tetragonal Mg7O8Zn (space group P4/mmm), neutral vacancy on the oxygen sublattice (V_O) (site 1 of 4), 32-atom cell, from the pure elements
functional: PBEsol+D3(BJ)
remark: doubtful: it includes the strain energy of another functional's geometry
formation energy: 6.3 eV

Cu4In3Bi (space group Pmm2)
functional: SG4
density of states within about 0.4 eV of the Fermi energy: 0.376 states/eV per atom